Within PBEsol on rescaled r²SCAN geometries, a free-standing (100) nanofilm (thickness 1.04 nm) of RuAl (space group No. 221) (7-atomic-layer slab with two Al-terminated surfaces) (remark: this method missed its lab check on elements' work functions) is found to have a work function Φ of 3.25 eV.

Within HSE06 ΔSCF on r²SCAN+rVV10 geometries, an N atom (in C7H12NZr; bonded to 2 C and Zr) of the adsorbed product of the step O-Zr(C5H5)(NMe2)2* → O-ZrH(C5H5)(NMe2)* + MeN=CH2 (earlier: ZrCp(NMe2)3 binds at O-H and loses NMe2 as HNMe2) on silanol-terminated SiO$_2$ (α-cristobalite, (101) face) with 4.9 single ≡Si–OH sites per nm² (areal coverage of 0.61 per square nanometer) (remark: not checked against measurements; the product may have lower forms) is found to have a ΔE$_B$(N 1s) vs. gas-phase CpZr[N(CH3)2]3 (N bonded to 2 C and Zr) of 0.68 eV.

gaseous WHCl3 (name: trichlorohydridotungsten) was studied in r²SCAN-D4//ωB97X-D3(BJ) (remark: the singlet is spin-contaminated, so the true gap is probably about twice this), where its singlet–triplet electronic energy gap (E$_S$ − E$_T$) equals 0.36 eV.

The negative Frank partial dislocation in ZnSe (space group No. 216) (b = 1/3⟨111⟩, ξ = ⟨110⟩, SF plane (111), best core geometry from the search, dipole configuration under periodic boundary conditions, core spacing 17 Å) was studied in r²SCAN (remark: not checked against measurements), where its minimum Zn-Se bond length in the Se core equals 2.34 Å, its largest Zn–Se bond distance at the Se core equals 2.63 Å and its d_Se-Se (Se core) equals 2.44 Å.

Within HSE06-D3(BJ)//r²SCAN+rVV10, the reaction SiH2Cl* + H* → SiH2* + HCl(g) (elimination from an adsorbed fragment; the group's Cl leaves with the other site's H) at neighbouring atoms of two dimers in one row (Ge-SiH2Cl and Ge-H) on Ge(001)-(2×1) with all other surface sites capped by H (A = 2.56 nm² per surface cell) (remark: not checked against measurements) is found to have an activation energy from the start of the reaction path of 2.63 eV.

an extra F atom in amorphous Ta2N (in one cell, at the highest saddle of the easiest endless path, with nearby atoms Ta 2.08, Ta 2.10, Ta 2.12, N 2.38, Ta 2.54 Å away, without zero-point energy) was studied in r²SCAN (remark: not checked against measurements; a most stable site has a host atom moved to another place, and a lower one may have been missed; for H in metallic glasses such barriers are mostly above the measured ones; a learned potential made the glass), where its activation energy for diffusion equals 2.79 eV.

the reaction Ru(dmbd)(CO)3(g) + 5/4 CH3CH2OH(g) → Ru(s) + 5/4 dmbd(g) + 5/4 CH3CHO(g) + 3/2 CO2(g) (dmbd: 2,3-dimethylbutadiene) was studied in CCSD(T) with measured sublimation enthalpies, where its enthalpy of reaction at 298 K equals 0.33 eV.

Within RPBE + transition-state theory with r²SCAN vibrations, interstitial Al in Al3Li (space group Pm-3m) (remark: the same calculation in r2SCAN missed its lab check on diffusion in compounds; its lowest form is Al on Li's site plus Li interstitial; the barrier is too low for transition-state theory; an unusually small prefactor, for which the harmonic approximation is untested) is found to have a lg D of the migrating defect, D in cm² s⁻¹, 300 °C of -1.4.

MoCl5 adsorbed on a full inhibitor layer of 3-hexyne (bound by hexyne → C6H9* + ½ H2; 3.0 per nm²), less one molecule per cell, on bare Pt(111) (1.67 nm² cell) was studied in r²SCAN+rVV10, where its shortest distance from the molecule's Cl to the surface's Pt equals 2.53 Å, its height of the precursor Mo atom above the topmost heavy atom of the undisturbed layer equals 0.2 Å and its adsorbate net charge from Bader analysis equals -0.71 e.

gallium-doped Al$_{0.75}$Sc$_{0.25}$N, hexagonal BN-like polymorph with planarity enforced, 16.7% cation-site doping (Al$_{28}$Sc$_{12}$Ga$_8$N$_{48}$ SQS supercell, one configuration, coherent with wurtzite (0001) at +3% biaxial strain) was studied in r²SCAN+rVV10, where its effective coordination of Al atoms equals 4.0, its mean bond distance of Al to its bonded neighbours equals 1.921 Å, its effective coordination of Ga atoms equals 3.9, its mean bond distance of Ga to its bonded neighbours equals 1.949 Å, its effective coordination of Sc atoms equals 4.7 and its mean bond distance of Sc to its bonded neighbours equals 2.083 Å.

Within dielectric-dependent range-separated hybrid r²SCAN, Se adatom on a freestanding 1T-phase PtSe$_2$ monolayer (remark: depends on the cell's size; such values missed their lab check) is found to have a (+/0) defect level above the top of the valence band of 0.13 eV, a (+/0) defect level below the bottom of the conduction band of 2.34 eV and a (+1/0) charge transition level relative to the vacuum level of -6.31 eV.

layered hexagonal (held flat) AlN with B on 25% of the cation sites, with the dopants filling whole columns along c (stress-free, Al36B12N48 cell) was studied in r²SCAN+rVV10 (remark: not checked against measurements), where its cell length a equals 3.062 Å and its cell length c equals 4.461 Å.